Simulation summary

rev-vdW-DF2//r²SCAN+rVV10 gives the reaction O-H* + Ta(NMe2)5 → O-Ta(NMe2)4* + HNMe2 (Ta(NMe2)5 = pentakis(dimethylamido)tantalum) at a full inhibitor layer of (dimethylamino)trimethylsilane (bound by SiMe3(NMe2) + H* → SiC3H9* + C2H7N; 2.8 per nm²) on non-crystalline SiO₂ with 4.1 surface OH groups per square nanometer (surface cell area 1.45 nm²) (remark: not checked against measurements; one patch of a glass that a learned potential made; the slab has a lower form) a ΔE_rxn (separated reactants → adsorbed products) of 2.81 eV and an overall energy change of reaction from isolated reactants to isolated products of 1.86 eV.
r²SCAN-D4//ωB97X-D3(BJ) gives gaseous ScCl2(NCO) (name: dichloro(isocyanato)scandium) (remark: not checked against measurements) a vertical ionization energy of 10.45 eV, an adiabatic ionization energy of 10.35 eV, an EA (vertical) of 1.59 eV, an adiabatic electron affinity of 1.84 eV and an anion VDE of 2.15 eV.
HSE06 gives Cu₂LuSi₂ [I4/mmm] (relaxed using the r2SCAN functional) a G/A (ballistic) across (001) of 0.380 ×10¹⁵ S/m², a G/A (ballistic) across (100) of 0.419 ×10¹⁵ S/m², a G/A (ballistic) across (110) of 0.402 ×10¹⁵ S/m², a G/A (ballistic) across (101) of 0.417 ×10¹⁵ S/m² and a G/A (ballistic) across (111) of 0.402 ×10¹⁵ S/m².
ωB97M-V//r²SCAN+rVV10 gives atomic H adsorbed on GaN(0001), with three F for every four top Ga atoms (surface coverage 0.95 /nm²) (remark: not checked against measurements; distant slab atoms move, so it may depend on the cell's size; the slab has an unscreened polarization field; a bond of the surface opens) an adsorbate binding energy Eb (more negative = stronger binding) of -1.63 eV and an adsorption energy relative to ½ H₂ of 0.73 eV.
HSE06 (relaxed in HSE06) predicts that O-site F in amorphous Ga-Zn mixed oxide ([Ga]:[Zn] = 2:1) (Ga–O bond distances of 1.89, 1.93 and 1.96 Å at this oxygen site before the defect is introduced) (remark: a learned potential made the glass; not checked against measurements; one site in one model; includes a lasting rearrangement of the glass) has a transition level (+/-) below Ec of 0.02 eV.
optB88-vdW//rev-vdW-DF2 gives the surface reaction acac(ads) → CH₃C(O)CHC(CH₂)O(ads) + H(ads) on Mo(111) (acac: acetylacetonate) (remark: not checked against measurements) an energy of reaction with all species adsorbed separately of -0.38 eV.
LAK on r²SCAN geometries gives an In atom (bonded to 5 O; 3.99 Å from the defect) at an O vacancy (charge 0; the missing O was bonded to 1 In, 1 Ga and 2 Zn; nearest metals In at 1.9 Å, Zn at 2.0 Å, Zn at 2.2 Å, Ga at 2.3 Å and Zn at 3.6 Å) in reduced-density amorphous InGaZnO₄ (ρ = 5.53 g cm⁻³) (remark: such values missed their lab check, which had only other elements; a learned potential made the glass) a QCC C_Q for In-115 of 86 MHz.
ωB97M-V/SMD//B3LYP-D4 gives the cleavage of the Si–Si bond in the Si cluster model Si(SiH₃)₂(OH)-SiH₃ by NH₃ in water (microsolvated by 3 additional H2O, c(etchant) = 1 mol/L, direct path without an adduct) (remark: this method missed its lab check) a Gibbs free energy of the reactant complex relative to the separated reactants at 25 °C of 20.9 kJ/mol, a free energy of TS1 (forming Si-N, breaking Si-Si) relative to isolated reactants at 25 °C of 117.5 kJ/mol, a free energy at 25 °C of the bond-cleaved intermediate with a new group on the centre, relative to the isolated reactants of 105.7 kJ/mol, a ΔG of TS2 vs. separated reactants (H transfer, 25 °C) of 106.3 kJ/mol and a free energy of the product complex with respect to the isolated reactants at 25 °C of -34.7 kJ/mol.
r²SCAN+rVV10 gives an inhibitor layer of HCOOH (bound by HCOOH + OH* → CHO2* + H2O) on non-crystalline Al₂O₃ with 7.2 surface OH groups per square nanometer (surface cell area 1.11 nm²) (remark: this method missed its lab check on layers' densities and losses; one patch of a glass that a learned potential made; sensitive to the site; the slab has a lower form) a saturation coverage θ_sat (filled until no sites remain or further molecules gain over 0.8 eV less than the first) of 4.5 molecules per nm².
B2GP-PLYP-D3(BJ)//ωB97X-D3(BJ) gives the gas-phase bond fission of SiH₂BrI yielding SiH₂Br + I (remark: not checked against measurements) a bond dissociation energy (BDE) at 0 K of 3.10 eV.
transition-state theory on HSE06-D3(BJ)//r²SCAN+rVV10 predicts that tetrakis(dimethylamido)hafnium adsorbed on a full inhibitor layer of dichlorodimethylsilane (bound by SiMe2Cl2 + H* → SiC2H6Cl* + HCl; 2.6 per nm²), less one molecule per cell, on a-Si₃N₄ with 4.3 NH₂/nm² and 4.3 NH/nm² (1.16 nm² periodic slab, gas held at 10 Pa) (remark: not checked against measurements; one patch of a glass that a learned potential made; the slab has a lower form; with estimated vibrations) has a log₁₀ of the equilibrium fractional surface coverage of the undissociated molecule at 250 °C, reactions excluded of -6.7.
r²SCAN+rVV10 gives Al₀.₇₅Sc₀.₂₅N (wurtzite), Y content 16.7% of cation sites ((0001) film, -2% biaxial strain, one Al₂₈Sc₁₂Y₈N₄₈ SQS, single-domain) (remark: not checked against measurements) an elastic stiffness C11 of 271 GPa, an elastic stiffness C12 of 153 GPa, an elastic stiffness C13 of 132 GPa, an elastic stiffness C33 of 227 GPa and an elastic stiffness C44 of 74 GPa.